{"formula": "ScTiCu4In2", "sg": "P4/mmm, #123", "xc": "r2SCAN", "high-energy cut-off of the phonon spectrum [meV]": 32}
{"formula": "ScCuGe", "sg": "P-62m, #189", "xc": "r2SCAN", "high-energy cut-off of the phonon spectrum [meV]": 37}
{"formula": "HfZr3N", "sg": "Pm-3m", "xc": "PBEsol+SOC", "high-energy cut-off of the phonon spectrum [meV]": 66}
{"formula": "SmB2C2", "sg": "P4/mbm, #127", "xc": "r2SCAN", "high-energy cut-off of the phonon spectrum [meV]": 160}
{"formula": "La5AsTe4", "sg": "I4/mmm, #139", "xc": "r2SCAN", "high-energy cut-off of the phonon spectrum [meV]": 22}
{"formula": "ceria (CeO2)", "sg": "Fm-3m", "case": "electrons", "xc": "PBEsol on HSE06 bands+SOC", "remark": "At their thermal speed the carriers would travel less than 0.5 nm between collisions, so transport in bands, which the calculation assumes, doesn't hold", "high-energy cut-off of the phonon spectrum [meV]": 71}
{"formula": "Ti3TaN4", "sg": "Pm-3m, #221", "xc": "PBEsol+SOC", "high-energy cut-off of the phonon spectrum [meV]": 83}
{"formula": "Sc2Ni3Si", "sg": "P6_3/mmc, #194", "xc": "r2SCAN", "high-energy cut-off of the phonon spectrum [meV]": 47}
{"formula": "NbNiAs2", "sg": "Pnma", "xc": "r2SCAN", "high-energy cut-off of the phonon spectrum [meV]": 36}
{"formula": "YbCdPb", "sg": "P-62m", "xc": "r2SCAN", "high-energy cut-off of the phonon spectrum [meV]": 17}
{"formula": "ThIrSi3", "sg": "I4mm, #107", "xc": "r2SCAN", "high-energy cut-off of the phonon spectrum [meV]": 55}
{"formula": "Sc3PtGa5", "sg": "P-62m", "xc": "PBEsol+SOC", "high-energy cut-off of the phonon spectrum [meV]": 32}
{"formula": "rock-salt yttrium monoantimonide", "xc": "PBEsol+SOC", "high-energy cut-off of the phonon spectrum [meV]": 23}
{"formula": "Zr2B", "sg": "R-3m", "xc": "r2SCAN", "high-energy cut-off of the phonon spectrum [meV]": 92}
{"formula": "ZrTa3C4", "sg": "Pm-3m", "xc": "PBEsol+SOC", "high-energy cut-off of the phonon spectrum [meV]": 91}
{"formula": "HfAuGa", "sg": "P-6m2", "xc": "PBEsol+SOC", "high-energy cut-off of the phonon spectrum [meV]": 30}
{"formula": "YHf2N3", "sg": "P-3m1, #164", "xc": "r2SCAN", "high-energy cut-off of the phonon spectrum [meV]": 66}
{"formula": "Zr6N5", "sg": "C2/m, #12", "xc": "r2SCAN", "high-energy cut-off of the phonon spectrum [meV]": 67}
{"formula": "Ti3Si2", "sg": "P4/mbm, #127", "xc": "r2SCAN", "high-energy cut-off of the phonon spectrum [meV]": 57}
{"formula": "luzonite-type Ga3AlAs4", "case": "negative charge carriers (e⁻)", "xc": "PBEsol on HSE06 bands", "high-energy cut-off of the phonon spectrum [meV]": 45}
{"formula": "CaNi2P2", "sg": "I4/mmm, #139", "xc": "r2SCAN", "high-energy cut-off of the phonon spectrum [meV]": 46}
{"formula": "LaPtGe2", "sg": "Cmcm, #63", "xc": "r2SCAN", "high-energy cut-off of the phonon spectrum [meV]": 29}
{"formula": "SrNi2Ge2", "sg": "I4/mmm, #139", "xc": "r2SCAN", "high-energy cut-off of the phonon spectrum [meV]": 31}
{"formula": "ZrPtCu4", "sg": "F-43m", "xc": "PBEsol+SOC", "high-energy cut-off of the phonon spectrum [meV]": 44}